First-principles data

When C on O's site next to S on O's site in monoclinic HfO2 [P21/c] (charge -1, spin 1/2, on the O site with 4 Hf at a mean 2.20 Å and the O site with 3 Hf at a mean 2.08 Å, about C1 symmetry, nucleus: S with 4 Hf at 2.37 to 3.02 Å, 1 C at 2.39 Å and 1 O at 2.70 Å, part of the defect, 2.39 Å from the atom with the most spin) is calculated with HSE06 (remark: this charge is never the stable one; the isotropic part lacks core polarization), the ³³S A-tensor eigenvalue with the smallest absolute value is 36.3 MHz, the ³³S HFC tensor principal component (intermediate in magnitude) is 36.8 MHz and the largest-magnitude principal value of the ³³S hyperfine tensor is 95.7 MHz.

When Ge on Si's site next to S on Si's site in diamond cubic Si [Fd-3m] (charge +1, spin 1/2, about C3v symmetry, nucleus: S with 3 Si at 2.34 Å, part of the defect, 2.87 Å from the atom with the most spin) is calculated with HSE06 (remark: the isotropic part lacks core polarization), the ³³S A-tensor eigenvalue with the smallest absolute value is 193 MHz, the ³³S HFC tensor principal component (intermediate in magnitude) is 193 MHz and the largest-magnitude principal value of the ³³S hyperfine tensor is 194 MHz.